Rb5H3Cl2 (C2/m), (010) surface, 8.7 Å film by HSE12s (remark: doubtful: the cells may differ in a second way, such as a distortion that only some of them made, so their differences needn't come from the stated change) → calculated smallest valence-to-conduction band gap at the same k-point 3.524 eV
MnRuNiAl (F-43m), neutral Ni-on-Mn antisite defect, 32-atom cell, from the pure elements by PET-OMat-S (machine-learned potential) → ΔEf 0.55 eV
InAl₃P₂Sb₂ (P3m1), (11-20) facet, 10.4 Å film by HISS+SOC → ionization energy 5.46 eV
MgZn₄O₅ (R3m), Cl at the O position (site 2 of 5), 1 in 20 by r2SCAN → a-axis lattice constant 3.261 Å, lattice parameter c 39.99 Å, average bond length at the dopant site (4 nearest neighbors) 2.364 Å, relative variation of the volume per atom 3.471 %
Pb₅STe₄ (C2/m), neutral Cu in an interstitial position, 30-atom cell by r2SCAN → displacement d_max of the most displaced host atom 0.283 Å
ZrNbAlC (P-3m1) by r²SCAN+SOC → DOS near EF (about ±0.4 eV) 0.360 states/eV per atom
Zr2Ti6Si7Ge (Cm), neutral Si vacancy (site 2 of 5), 32-atom cell, from the pure elements by PBEsol → ΔEf 2.87 eV
hexagonal Ni₃Sn, (10-10) facet, 9.1 Å film by vdW-DF3-opt2 → E_vac − EF 4.67 eV
V₃CrSnTe₈ (R3m) by r2SCAN → a-axis lattice constant 7.981 Å, lattice parameter c 20.26 Å
Zr₅Ge₃ (P6₃/mcm) by LAK → DOS near EF (about ±0.4 eV) 0.458 states/eV per atom
Hf₅TiSi₆ (C2) by PBEsol → enthalpy of formation -0.88 eV atom⁻¹
tetragonal BaO₂, Al at the O position, 1 in 32 by PBEsol (remark: doubtful: the moment doesn't fit the electron count, so bands are partly filled on this k-mesh) → total spin moment per cell 0.778 Bohr magnetons, highest spin magnetic moment among all atomic sites 0.029 Bohr magnetons
AgGaSe₂ (P-4m2) by LDA → calculated energy gap between occupied and unoccupied states 0.000 eV
Ti₃AgAl₄ (P2/m), neutral vacant Al site (next to 2 Ag, 4 Al and 6 Ti), 32-atom cell by BEEF-vdW → DOS near EF (about ±0.4 eV) 0.795 states/eV per atom
Ti₃CrN₄ (Pmmm), neutral Cr-on-Ti antisite defect (site 1 of 2), 32-atom cell by PBEsol → DOS near EF (about ±0.4 eV) 0.461 states/eV per atom, spin polarization near EF 5.25 %, total spin moment per cell 9.636 Bohr magnetons, highest spin magnetic moment among all atomic sites 1.925 Bohr magnetons
MnNi₃Ga (C2/c) by PBEsol → lowest optical phonon frequency at Γ (imaginary shown as negative) 102.8 1/cm
TaNbNi (Fmmm), (110) surface, 8.4 Å film by r2SCAN → surface energy 2.75 J/m2
HfSeTe (Cm), neutral Hf-on-Te antisite (site 3 of 3), 27-atom cell by r²SCAN+D3(BJ) → DOS near EF (about ±0.4 eV) 0.394 states/eV per atom
zinc-blende GaP (F-43m), Ta substituting for Ga, 1 in 16 by WC → total spin moment per cell 2 Bohr magnetons, highest spin magnetic moment among all atomic sites 0.706 Bohr magnetons
YFe2Ge2 (I4/mmm), Co substituting for Fe, 1 in 10 by SevenNet-l3i5 (machine-learned potential) → substitution energy E_sub -0.47 eV
Pt₄MgGa₅ (Cm) by SG4 (remark: doubtful: it includes the strain energy of another functional's geometry) → enthalpy of formation -0.64 eV atom⁻¹
MnFeCo2Ni4 (P4mm), Au substituting for Ni (next to 4 Co, 4 Fe and 4 Ni), 1 in 16 by r2SCAN → substitution energy E_sub 0.67 eV
MnRh2Sb (I4/mmm) by PBEsol → K0 198 GPa
GdPt2Si2 (P4/nmm), Co substituting for Pt (5-fold site), 12.5% Co by HISS → highest spin magnetic moment among all atomic sites 7.149 Bohr magnetons